With r2SCAN + T-matrix, we obtain for Si-site Er in zinc-blende Ge₀.₅Si₀.₅ (F4̄3m, no. 216) (ordered structure, charge state +1, off-center Er) (remark: not checked against measurements; rough, as its electronic state depends on the k-points; the real, disordered material conducts heat much less well; sensitive to a small gap between the defect's levels) a frequency of resonant phonon scattering of 1.2 THz.
Calculations on Zn-site Mg in cubic zinc selenide (charge state q = 0) with r2SCAN + T-matrix (remark: not checked against measurements) yield a frequency of resonant phonon scattering of 2.9 THz.
Calculations on Ga-site Na in ZB gallium arsenide (defect charge of -2) with HSE06 (partly with r2SCAN force constants) + T-matrix (remark: not checked against measurements; the defect's scattering is probably a little low; a weak resonance can come from the cell's size) yield a frequency of resonant phonon scattering of 1.5 THz.
Calculations on As-site O in zinc-blende indium arsenide (F4̄3m, no. 216) (defect charge of +1) with r2SCAN + T-matrix (remark: not checked against measurements; the defect's scattering is probably a little low; a weak resonance can come from the cell's size; the host's gap nearly or wholly closes in this functional; rough, as an atom is too loosely held to be harmonic) yield a frequency of resonant phonon scattering of 0.64 THz.
Calculations on interstitial As in C (Fd-3m) (charge +1, 2 unpaired electrons) with r2SCAN + T-matrix (remark: not checked against measurements; leaves out scattering by the defect's spin or reorientation) yield a frequency of resonant phonon scattering of 5.9 THz.
With PBEsol (partly with r2SCAN force constants) + T-matrix, we obtain for P-site F in zinc-blende indium phosphide (F4̄3m, no. 216) (charge q = 0, off-site relaxation of F, quasi-interstitial beside the vacant site) (remark: not checked against measurements; rough, as an atom is too loosely held to be harmonic) a frequency of resonant phonon scattering of 2.8 THz.
With r2SCAN + T-matrix, we obtain for Al-site Y in zinc-blende aluminum phosphide (charge state q = 0) (remark: not checked against measurements) a frequency of resonant phonon scattering of 2.1 THz.
With PBEsol (partly with r2SCAN force constants) + T-matrix, we obtain for Al-site Ta in 2H-aluminum nitride (defect charge of +2) (remark: not checked against measurements; the defect's scattering is probably a little low; a weak resonance can come from the cell's size) a frequency of resonant phonon scattering of 3.1 THz.
Calculations on O-site Se in indium gallium zinc oxide (R3m, no. 160) (ordered structure, O site coordinated by 1 Ga and 3 Zn, neutral charge state) with PBEsol (partly with r2SCAN force constants) + T-matrix (remark: not checked against measurements; the real, disordered material conducts heat much less well) yield a frequency of resonant phonon scattering of 2.0 THz.
Calculations on C-site Sn in 3C-silicon carbide (F4̄3m, no. 216) (charge state q = 0) with PBEsol (partly with r2SCAN force constants) + T-matrix (remark: not checked against measurements) yield a frequency of resonant phonon scattering of 3.6 THz.
Calculations on a substitutional Sn dopant in diamond cubic silicon (charge state q = 0) with HSE06 (partly with r2SCAN force constants) + T-matrix (remark: not checked against measurements) yield a frequency of resonant phonon scattering of 2.6 THz.
Calculations on an interstitial Fe atom in periclase (magnesium oxide) (charge state +1, 3 unpaired electrons) with HSE06 (partly with r2SCAN force constants) + T-matrix (remark: not checked against measurements; the defect's scattering is probably a little low; a weak resonance can come from the cell's size; leaves out scattering by the defect's spin or reorientation; rough, as an atom is too loosely held to be harmonic) yield a frequency of resonant phonon scattering of 0.51 THz.